Computed values

Crystal, Space group, Functional, Result
Sm2Tc2O7, Fd-3m, r²SCAN, distance to the next valence band of its spin 0.00 eV
YAgW2O8, P1, r²SCAN, mean electron mass 1.90 m_e